Computed values

PBEsol on rescaled r2SCAN geometries gives a freestanding 0.76-nm-thick (100)-oriented thin film of cubic rhodium metal (space group Fm3̄m) (thickness: 4 atomic layers, top-side adsorbate: ordered H at 6.9 atoms/nm², temperature: 300 K, transport direction: [011]) (remark: not checked against measurements; functionals differ widely on its moments) a width-normalized ballistic conductance at ΔE_F = -0.2 eV of 16.8 G₀/nm, a width-normalized ballistic conductance at ΔE_F = -0.1 eV of 19.1 G₀/nm, a width-normalized ballistic conductance at ΔE_F = +0.1 eV of 13.9 G₀/nm and a width-normalized ballistic conductance at ΔE_F = +0.2 eV of 11.7 G₀/nm.
RPBE on rescaled PBEsol geometries predicts that a freestanding 4.07-nm-thick (111)-oriented thin film of cubic platinum (space group Fm3̄m) (18 monolayers, 300 K, transport along [12̄1]) (remark: not checked against measurements) has a width-normalized ballistic conductance at ΔE_F = -0.2 eV of 92.6 G₀/nm, a width-normalized ballistic conductance at ΔE_F = -0.1 eV of 97.1 G₀/nm, a width-normalized ballistic conductance at ΔE_F = +0.1 eV of 75.5 G₀/nm and a width-normalized ballistic conductance at ΔE_F = +0.2 eV of 62.6 G₀/nm.
PBEsol on rescaled r2SCAN geometries predicts that a free-standing 0.8 nm thick (0001) film of MoP (space group P-6m2) (5 atomic layers, both faces P-terminated, 300 K, current along [1-100]) (remark: not checked against measurements) has a width-normalized ballistic conductance at ΔE_F = -0.2 eV of 11.0 G₀/nm, a width-normalized ballistic conductance at ΔE_F = -0.1 eV of 10.8 G₀/nm, a width-normalized ballistic conductance at ΔE_F = +0.1 eV of 5.67 G₀/nm and a width-normalized ballistic conductance at ΔE_F = +0.2 eV of 3.78 G₀/nm.
PBEsol on rescaled r2SCAN geometries predicts that a freestanding 1.12-nm-thick (112)-oriented thin film of tetragonal tantalum arsenide (space group I4₁md) ([11̄0] transport at 300 K, 10 atomic planes, top and bottom surfaces differ, upper one terminated by Ta) (remark: not checked against measurements; functionals differ widely on its moments) has a width-normalized ballistic conductance at ΔE_F = -0.2 eV of 2.80 G₀/nm, a width-normalized ballistic conductance at ΔE_F = -0.1 eV of 4.29 G₀/nm, a width-normalized ballistic conductance at ΔE_F = +0.1 eV of 2.83 G₀/nm and a width-normalized ballistic conductance at ΔE_F = +0.2 eV of 2.36 G₀/nm.
r2SCAN predicts that a freestanding 2.19-nm-thick (100)-oriented thin film of cubic Al1 Pt1 (space group P2₁3) (18 atomic layers, both surfaces Al/Pt-terminated and cut 0.92 Å above the next Al/Pt plane, T = 300 K, transport along the lower-conductivity in-plane <100> direction) (remark: not checked against measurements) has a width-normalized ballistic conductance at ΔE_F = -0.2 eV of 7.24 G₀/nm, a width-normalized ballistic conductance at ΔE_F = -0.1 eV of 6.04 G₀/nm, a width-normalized ballistic conductance at ΔE_F = +0.1 eV of 5.33 G₀/nm and a width-normalized ballistic conductance at ΔE_F = +0.2 eV of 6.23 G₀/nm.
PBEsol on rescaled r2SCAN geometries gives a freestanding 0.84-nm-thick (110)-oriented thin film of cubic rhodium aluminide (space group Pm3̄m) (4 monolayers, 300 K, transport along [001]) (remark: not checked against measurements) a width-normalized ballistic conductance at ΔE_F = -0.2 eV of 7.91 G₀/nm, a width-normalized ballistic conductance at ΔE_F = -0.1 eV of 8.13 G₀/nm, a width-normalized ballistic conductance at ΔE_F = +0.1 eV of 7.76 G₀/nm and a width-normalized ballistic conductance at ΔE_F = +0.2 eV of 7.73 G₀/nm.
r2SCAN predicts that a free-standing 0.19 nm thick (100) film of Ir (space group Fm-3m) (1 atomic layer, 300 K, current along [011]) (remark: not checked against measurements; the relaxation wasn't fully converged; magnetic here, unlike the bulk, perhaps spuriously; functionals differ widely on its moments) has a width-normalized ballistic conductance at ΔE_F = -0.2 eV of 6.71 G₀/nm, a width-normalized ballistic conductance at ΔE_F = -0.1 eV of 6.65 G₀/nm, a width-normalized ballistic conductance at ΔE_F = +0.1 eV of 6.47 G₀/nm and a width-normalized ballistic conductance at ΔE_F = +0.2 eV of 6.36 G₀/nm.
PBEsol on rescaled r2SCAN geometries gives a free-standing 1.17 nm thick (001) film of MoSi2 (space group I4/mmm) (9 atomic layers, both faces Si-terminated and cut 1.29 Å above the next Mo layer, with 9.7 F atoms/nm² adsorbed in an ordered layer on the top face, 300 K, current along [010]) (remark: not checked against measurements) a ballistic conductance per unit width G/W of 5.67 G₀/nm, a specific ballistic conductance G_b/A of 0.375 ×10¹⁵ S/m², a ballistic conductance per area normalized to the bulk value of 3.19, a ratio of electrical conductivity to that of the bulk for a common constant relaxation time of 2.26 and a ballistic conductance relative to the clean film along the same crystal direction of 1.48.
RPBE on rescaled r2SCAN geometries predicts that a freestanding 0.84-nm-thick (001)-oriented thin film of orthorhombic nickel monosilicide (space group Pnma) (12-atomic-layer slab, both surfaces Si-terminated, unrelaxed spacing of 0.59 Å to the subsurface Ni layer, T = 300 K, transport along [010]) (remark: not checked against measurements; a slightly lower magnetic state may exist) has a ballistic conductance per unit width G/W of 7.03 G₀/nm, a specific ballistic conductance G_b/A of 0.642 ×10¹⁵ S/m², a ballistic conductance per area normalized to the bulk value of 1.14 and a ratio of electrical conductivity to that of the bulk for a common constant relaxation time of 0.820.
RPBE on rescaled r2SCAN geometries gives a free-standing 0.6 nm thick (001) film of PtSi (space group Pnma) (8 atomic layers, both faces Si-terminated and cut 0.66 Å above the next Pt layer, 300 K, current along [010]) (remark: not checked against measurements) a ballistic conductance per unit width G/W of 6.66 G₀/nm, a specific ballistic conductance G_b/A of 0.857 ×10¹⁵ S/m², a ballistic conductance per area normalized to the bulk value of 2.02 and a ratio of electrical conductivity to that of the bulk for a common constant relaxation time of 1.80.
RPBE on rescaled r2SCAN geometries gives a freestanding 1.75-nm-thick (110)-oriented thin film of cubic gold (space group Fm3̄m) (12 monolayers, 300 K, transport along [11̄0]) (remark: not checked against measurements) a ballistic conductance per unit width G/W of 20.0 G₀/nm, a specific ballistic conductance G_b/A of 0.868 ×10¹⁵ S/m², a ballistic conductance per area normalized to the bulk value of 0.995 and a ratio of electrical conductivity to that of the bulk for a common constant relaxation time of 0.931.
RPBE on rescaled r2SCAN geometries predicts that a freestanding 1.1-nm-thick (100)-oriented thin film of cubic molybdenum (space group Im3̄m) (thickness: 7 atomic layers, top-side adsorbate: ordered F at 10.1 atoms/nm², temperature: 300 K, transport direction: [001]) (remark: not checked against measurements) has a width-normalized ballistic conductance at ΔE_F = -0.2 eV of 11.8 G₀/nm, a width-normalized ballistic conductance at ΔE_F = -0.1 eV of 12.1 G₀/nm, a width-normalized ballistic conductance at ΔE_F = +0.1 eV of 13.6 G₀/nm and a width-normalized ballistic conductance at ΔE_F = +0.2 eV of 13.4 G₀/nm.